GaBi (P4/mmm, no. 123)
functional: DFT-PBE
mass density: 8.660 g/cc
avg. NN distance rNN: 3.335 Å
length of lattice vector a: 3.400 Å
lattice parameter c: 4.622 Å
average distance from the Bi site to its 12 nearest neighbors: 3.357 Å

ZrNBr, nanosheet, isotropic in-plane strain of -1%
functional: DFT-PBEsol
electron affinity χ: 4.57 eV

Sc2YInO6 (R3), +1% biaxial strain in the (0001) plane
functional: PET-OMAD-S (machine-learned potential)
volume: 12.5 Å³ per atom

Hf2ZrS6 (P-3m1, no. 164), under +3% shear between [11-20] and [1-100]
functional: PBE+D3(BJ)
orientationally averaged effective hole mass (harmonic average): 0.630 mₑ
strain energy: 3.550 meV/atom
tangential stress: 1.750 GPa

TiCo2Ga (P4/mmm, no. 123), in the TiCo2Al lattice
functional: DFT-PBE
average DOS within approximately ±0.2 eV of the Fermi level: 0.549 states/eV per atom
mean Fermi velocity ⟨vF⟩: 2.936 10⁵ m/s
spin polarization near the Fermi level: 31.44 %
highest spin magnetic moment among all atomic sites: 0.471 μ_B

Mo3CrN4 (P2/m)
functional: DFT-PBE
remark: doubtful
average DOS within approximately ±0.2 eV of the Fermi level: 0.524 states/eV per atom

Mo (P6_3/mmc, no. 194)
functional: DFT-PBEsol
average DOS within approximately ±0.2 eV of the Fermi level: 1.281 states/eV per atom
mean Fermi velocity ⟨vF⟩: 5.223 10⁵ m/s
total energy with respect to the body-centered cubic phase: 445.6 meV/atom

PdNiGe4 (R-3m)
functional: WC
remark: doubtful: it includes the strain energy of another functional's geometry
ΔHf: -0.23 eV per atom